Computed values

r2SCAN meta-GGA gives interstitial Y in amorphous Ru50Ta50 (optimized from starting points in the largest free-volume pockets, avg. over sites) (remark: not checked against measurements; a learned potential made the glass) a solution energy referenced to bulk Y of 0.98 eV and an E_sol(TS) of the lowest-barrier hop, ref. bulk Y of 2.99 eV. rev-vdW-DF2 gives cyclo[C(CH2CH3)(SiCl)CHCHCHCH] adsorbed on Ni/Si-terminated NiSi(111) (remark: the surface itself rearranges; some starts fell apart, so it may be short-lived) an adsorbate net charge from Bader charge analysis of -1.11 e, a work function shift on adsorption at 1 adsorbate per 1.16 nm² of -0.34 eV and a highest harmonic vibrational frequency of the adsorbate of 3104 cm^-1. HSE06 on r2SCAN geometries predicts that an In atom (neighbours O at 2.05, 2.05, 2.11, 2.28 and 2.31 Å; nearest metal Zn at 3.06 Å; 2.58 Å from the defect) at an O vacancy (charge +2; the missing O was bonded to 2 In and 1 Zn; nearest metals In at 2.1 Å, Zn at 2.2 Å, In at 2.6 Å, In at 3.3 Å and In at 3.4 Å) in amorphous phase of In-Ga-Zn-O with 10:1:1 cation stoichiometry (remark: such values missed their lab check, which had only other elements; a learned potential made the glass) has a ¹¹⁵In NMR quadrupolar coupling parameter C_Q of 450 MHz and an asymmetry parameter of the nuclear quadrupole interaction of 0.80. scalar-relativistic r2SCAN predicts that an isolated neutral Cu–Pd atom pair (lowest electronic state found, unrestricted calculation) has a ⟨S²⟩ value at R = 0.7 Å of 0.76, a ⟨S²⟩ value at R = 0.8 Å of 0.77, a ⟨S²⟩ value at R = 0.9 Å of 0.78, a ⟨S²⟩ value at R = 1 Å of 0.78, a ⟨S²⟩ value at R = 1.1 Å of 0.78 and a ⟨S²⟩ value at R = 1.2 Å of 0.77.